Computed values

GdVO4 in I41/amd
functional: PBEsol
maximum local spin moment: 6.876 μB

MoN2F4 in P-1, +1.6% uniaxial strain along [100]
functional: LDA
maximum local spin moment: 0.966 μB